Computed values

| formula | symmetry | case | theory | A_iso(¹³C) [MHz] | dipolar ¹³C hyperfine coupling constant T (A∥ = a_iso + 2T) [MHz] | ∫(ρ↑ − ρ↓) dV over the atom's Voronoi cell [electrons] |
|---|---|---|---|---|---|---|
| C | Fd-3m | Ge on C's site next to Mg on C's site, charge +1, spin 1/2, about Cs symmetry, nucleus: C with 3 C at 1.47 to 1.60 Å and 1 Mg at 1.86 Å, with the most spin | DD-PBE0 on HSE06 geometries | 58.4 | 39.6 | 0.325 |